[r2SCAN meta-GGA] Sr₃Au₉Sn₂ (space group Immm, #71): volume-normalised absorption cross-section of a small spherical particle in water over 400–700 nm = 24 μm²/μm³, volume-normalised absorption cross-section of a small spherical particle in water over 700–1350 nm = 3.9 μm²/μm³
[r2SCAN meta-GGA] Au₂Zn₃Al (space group Cmcm, #63): volume-normalised absorption cross-section of a small spherical particle in water over 400–700 nm = 14 μm²/μm³, volume-normalised absorption cross-section of a small spherical particle in water over 700–1350 nm = 5.1 μm²/μm³
[r2SCAN meta-GGA] FeCoB₂ (space group Pmn2₁, #31): volume-normalised absorption cross-section of a small spherical particle in water over 400–700 nm = 16 μm²/μm³, volume-normalised absorption cross-section of a small spherical particle in water over 700–1350 nm = 3.9 μm²/μm³
[r2SCAN meta-GGA] Rh₆Be₅As (space group Cmmm, #65): volume-normalised absorption cross-section of a small spherical particle in water over 400–700 nm = 15 μm²/μm³, volume-normalised absorption cross-section of a small spherical particle in water over 700–1350 nm = 8.1 μm²/μm³
[r2SCAN meta-GGA] Cu₂CoGa (space group F4̄3m, #216): volume-normalised absorption cross-section of a small spherical particle in water over 400–700 nm = 21 μm²/μm³, volume-normalised absorption cross-section of a small spherical particle in water over 700–1350 nm = 4.2 μm²/μm³
[r2SCAN meta-GGA] Ba₂Pt₄GaSn₃ (space group P4̄m2, #115): volume-normalised absorption cross-section of a small spherical particle in water over 400–700 nm = 28 μm²/μm³, volume-normalised absorption cross-section of a small spherical particle in water over 700–1350 nm = 5.5 μm²/μm³
[r2SCAN meta-GGA] cubic Laves phase TaCr₂: volume-normalised absorption cross-section of a small spherical particle in water over 400–700 nm = 7.8 μm²/μm³, volume-normalised absorption cross-section of a small spherical particle in water over 700–1350 nm = 2.6 μm²/μm³
[r2SCAN meta-GGA] LaAu₂Sb (space group Pmmn, #59): volume-normalised absorption cross-section of a small spherical particle in water over 400–700 nm = 17 μm²/μm³, volume-normalised absorption cross-section of a small spherical particle in water over 700–1350 nm = 5.1 μm²/μm³
[r2SCAN+rVV10] C₁₆H₈Cl₃Cu₂N₄S₄Se₄ (space group P1̄, #2): volume-normalised absorption cross-section of a small spherical particle in water over 400–700 nm = 6.7 μm²/μm³, volume-normalised absorption cross-section of a small spherical particle in water over 700–1350 nm = 2.6 μm²/μm³
[r2SCAN meta-GGA] Mg4AgAu5 (space group P4/mmm): volume-normalised absorption cross-section of a small spherical particle in water over 400–700 nm = 11 μm²/μm³, volume-normalised absorption cross-section of a small spherical particle in water over 700–1350 nm = 1.9 μm²/μm³
[r2SCAN meta-GGA] Dy₄Ni₁₃C₄ (space group Cmmm, #65): volume-normalised absorption cross-section of a small spherical particle in water over 400–700 nm = 18 μm²/μm³, volume-normalised absorption cross-section of a small spherical particle in water over 700–1350 nm = 5.7 μm²/μm³
[r2SCAN meta-GGA] Y₂CuGa₂Ge (space group P6̄m2, #187): volume-normalised absorption cross-section of a small spherical particle in water over 400–700 nm = 17 μm²/μm³, volume-normalised absorption cross-section of a small spherical particle in water over 700–1350 nm = 7.3 μm²/μm³
[r2SCAN meta-GGA] MgZr₃ (space group P4/mmm, #123): volume-normalised absorption cross-section of a small spherical particle in water over 400–700 nm = 15 μm²/μm³, volume-normalised absorption cross-section of a small spherical particle in water over 700–1350 nm = 4.1 μm²/μm³
[r2SCAN meta-GGA] HfAu4Zn3 (space group P4/mmm): volume-normalised absorption cross-section of a small spherical particle in water over 400–700 nm = 18 μm²/μm³, volume-normalised absorption cross-section of a small spherical particle in water over 700–1350 nm = 4.6 μm²/μm³
[r2SCAN meta-GGA] La₆YIn₂ (space group C2/m, #12): volume-normalised absorption cross-section of a small spherical particle in water over 400–700 nm = 16 μm²/μm³, volume-normalised absorption cross-section of a small spherical particle in water over 700–1350 nm = 3.6 μm²/μm³
[r2SCAN meta-GGA] Y₃Mg₃Au₂Zn (space group P6̄2m, #189): volume-normalised absorption cross-section of a small spherical particle in water over 400–700 nm = 21 μm²/μm³, volume-normalised absorption cross-section of a small spherical particle in water over 700–1350 nm = 5.0 μm²/μm³
[r2SCAN meta-GGA] ZrNi4Zn3 (space group Pmma): volume-normalised absorption cross-section of a small spherical particle in water over 400–700 nm = 14 μm²/μm³, volume-normalised absorption cross-section of a small spherical particle in water over 700–1350 nm = 4.9 μm²/μm³
[r2SCAN meta-GGA] La2Pt8Ge (space group Amm2): volume-normalised absorption cross-section of a small spherical particle in water over 400–700 nm = 15 μm²/μm³, volume-normalised absorption cross-section of a small spherical particle in water over 700–1350 nm = 3.9 μm²/μm³
[r2SCAN meta-GGA] Zr₂PtAuAl₂ (space group P6̄m2, #187): volume-normalised absorption cross-section of a small spherical particle in water over 400–700 nm = 15 μm²/μm³, volume-normalised absorption cross-section of a small spherical particle in water over 700–1350 nm = 5.7 μm²/μm³
[r2SCAN meta-GGA] PtCu₆Au (space group P4/mmm, #123): volume-normalised absorption cross-section of a small spherical particle in water over 400–700 nm = 21 μm²/μm³, volume-normalised absorption cross-section of a small spherical particle in water over 700–1350 nm = 3.5 μm²/μm³
[r2SCAN meta-GGA] La2Ir4Sn3Sb (space group P-4m2): volume-normalised absorption cross-section of a small spherical particle in water over 400–700 nm = 18 μm²/μm³, volume-normalised absorption cross-section of a small spherical particle in water over 700–1350 nm = 6.0 μm²/μm³
[r2SCAN meta-GGA] BaRu₂Ge₂B (space group P4/mmm, #123): volume-normalised absorption cross-section of a small spherical particle in water over 400–700 nm = 17 μm²/μm³, volume-normalised absorption cross-section of a small spherical particle in water over 700–1350 nm = 5.8 μm²/μm³
[r2SCAN+rVV10] Ba₂Cd (space group I4/mmm, #139): volume-normalised absorption cross-section of a small spherical particle in water over 400–700 nm = 42 μm²/μm³, volume-normalised absorption cross-section of a small spherical particle in water over 700–1350 nm = 7.7 μm²/μm³
[r2SCAN meta-GGA] La2Ru (space group Pnma): volume-normalised absorption cross-section of a small spherical particle in water over 400–700 nm = 13 μm²/μm³, volume-normalised absorption cross-section of a small spherical particle in water over 700–1350 nm = 4.9 μm²/μm³
[r2SCAN meta-GGA] SrPd4Si4 (space group P42/nmc): volume-normalised absorption cross-section of a small spherical particle in water over 400–700 nm = 17 μm²/μm³, volume-normalised absorption cross-section of a small spherical particle in water over 700–1350 nm = 5.4 μm²/μm³
[r2SCAN meta-GGA] CaAl (space group Cmcm, #63): volume-normalised absorption cross-section of a small spherical particle in water over 400–700 nm = 22 μm²/μm³, volume-normalised absorption cross-section of a small spherical particle in water over 700–1350 nm = 4.9 μm²/μm³
[r2SCAN meta-GGA] Sc4TeS2 (space group Cmcm): volume-normalised absorption cross-section of a small spherical particle in water over 400–700 nm = 29 μm²/μm³, volume-normalised absorption cross-section of a small spherical particle in water over 700–1350 nm = 7.1 μm²/μm³
[r2SCAN+rVV10] La₂ZnSb₄ (space group P4̄m2, #115): volume-normalised absorption cross-section of a small spherical particle in water over 400–700 nm = 12 μm²/μm³, volume-normalised absorption cross-section of a small spherical particle in water over 700–1350 nm = 8.4 μm²/μm³
[r2SCAN meta-GGA] Co2TiGe (space group Fm-3m): volume-normalised absorption cross-section of a small spherical particle in water over 400–700 nm = 4.8 μm²/μm³, volume-normalised absorption cross-section of a small spherical particle in water over 700–1350 nm = 2.3 μm²/μm³
[r2SCAN meta-GGA] La2Ag3AuZn4 (space group P-4m2): volume-normalised absorption cross-section of a small spherical particle in water over 400–700 nm = 29 μm²/μm³, volume-normalised absorption cross-section of a small spherical particle in water over 700–1350 nm = 4.2 μm²/μm³
[r2SCAN meta-GGA] SrCa₂ (space group P3̄m1, #164): volume-normalised absorption cross-section of a small spherical particle in water over 400–700 nm = 81 μm²/μm³, volume-normalised absorption cross-section of a small spherical particle in water over 700–1350 nm = 6.1 μm²/μm³
[r2SCAN meta-GGA] Ca₂PtP₂ (space group C2/m, #12): volume-normalised absorption cross-section of a small spherical particle in water over 400–700 nm = 15 μm²/μm³, volume-normalised absorption cross-section of a small spherical particle in water over 700–1350 nm = 6.9 μm²/μm³